Computed values

Task: estimate the r2SCAN result for neutral interstitial As in Ga6NP2As3 (C2, #5) (36-site supercell) (remark: doubtful).
Answer: net spin moment of the cell 0.360 μB and largest spin moment on one atom 0.107 μB

Task: estimate the vdW-DF result for ScTiAl6 (P4/mmm).
Answer: density of states within about 0.4 eV of the Fermi level 0.440 states/eV per atom